Task: estimate the ωB97M-V/SMD//B3LYP-D4 result for the oxidation of the Si–Sn linkage in the SiGeSn model compound SiH3–SnH3 with AcOOH in H2O (3 further explicit waters, etchant at 1 mol/L, multistep oxidation) (remark: this method missed its lab check; no saddle was found, so a constrained structure stands in for it).
Answer: Gibbs energy of the first transition state relative to the separated reactants (Si-O forms, 25 °C) 96.5 kJ/mol

Q: What does PBE0-D3(BJ)/SMD//B3LYP-D4 give for the aqueous oxidation of the Si-C bond of Si(OH)2F-CH3 (a cluster model of a low-k organosilicate) by H2O2 (3 further explicit waters, etchant at 1 mol/L, multistep oxidation) (remark: this method missed its lab check; in ωB97M-V/SMD it lies below a neighboring minimum, so is no barrier from that side)?
A: The Gibbs energy of the first transition state relative to the separated reactants (Si-O forms and H transfer, 25 °C) is 60.1 kJ/mol.

Q: What does ωB97M-V/C-PCM//B3LYP-D4 give for the aqueous-phase reaction of Si(OH)3-OH with water that breaks the Si–O bond (6 further explicit waters, in pure water, associative path) (remark: this method missed its lab check; in ωB97M-V/SMD it lies below a neighboring minimum, so is no barrier from that side)?
A: The Gibbs energy of the first transition state relative to the separated reactants (Si-O forms and H transfer, 25 °C) is 77.8 kJ/mol.

Task: estimate the LC-ωPBE-D3(BJ)/SMD//B3LYP-D4 result for the B-O bond of BF2-OSi(OH)3 (model cluster of borosilicate glass) cleaved in water by HF with added H3PO4 (3 further explicit waters, etchant at 1 mol/L, its parts already together, associative path) (remark: this method missed its lab check; in ωB97M-V/SMD it lies below a neighboring minimum, so is no barrier from that side).
Answer: Gibbs energy of the first transition state relative to the separated reactants (B-F forms and 2 H transfers, 25 °C) 19.5 kJ/mol and Gibbs energy of the second transition state relative to the separated reactants (H transfer, 25 °C) -32.0 kJ/mol